Simulation summary

Formula, Symmetry, System, Functional, Result
hexagonal Ta₂NbMoSe₈ (tantalum niobium molybdenum selenide), P6̄m2, -, LDA, density of states within about 0.4 eV of the Fermi energy 0.550 states/eV per atom
tetragonal PdAuIn₂ intermetallic, P4/mmm, "palladium-site manganese, sublattice concentration 1/8", r²SCAN, density of states within about 0.4 eV of the Fermi energy 0.289 states/eV per atom; spin polarization around the Fermi energy -9.65 %; total spin moment m_s of the cell 3.725 μ_B; largest atomic spin magnetic moment 4.003 μ_B
tetragonal RuRhPt₂Al₄ intermetallic, P4mm, "neutral platinum vacancy (next to 8 Al, 5 Pt and 1 Ru), 32-atom supercell", r²SCAN, density of states within about 0.4 eV of the Fermi energy 0.286 states/eV per atom
MnAl2, Fddd, "neutral Mn vacancy, 24-atom cell", GGA-PBEsol, density of states within about 0.4 eV of the Fermi energy 0.604 states/eV per atom; spin polarization around the Fermi energy -45.68 %; total spin moment m_s of the cell 4.947 μ_B; largest atomic spin magnetic moment 1.969 μ_B